According to evGW0@r2SCAN, rhombohedral aluminum carbide (R-3m) (uniaxially strained by +2% along [11-20]) has a calculated band gap of 1.89 eV. As measured, unstrained Al4C3 (R-3m) has a band gap of 3.0 eV (approximate value). At the SCAN level, rocksalt barium oxide (Fm-3m) shows a calculated band gap of 2.33 eV. Experimentally, it has a band gap of 4.2 eV (single crystal).